Task: estimate the r2SCAN meta-GGA result for Ni2InGa2 [P-3m1].
Answer: nearest neighbours (Ni–Ga) 2.38 Å and nearest neighbours (Ni–In) 2.55 Å

Task: estimate the r2SCAN meta-GGA result for RbBiP4O12 [C2/c].
Answer: theoretical least direct gap 5.74 eV and theoretical band gap with spin-orbit coupling 4.47 eV

Q: What does r2SCAN+U give for SrFeF6 [P-1]?
A: The energy above hull is 0.0 meV/atom and the density is 4.24 g/cm³.

Q: What does HSE06 hybrid DFT give for RbBaRhF6 [F-43m]?
A: The theoretical band gap is 4.64 eV.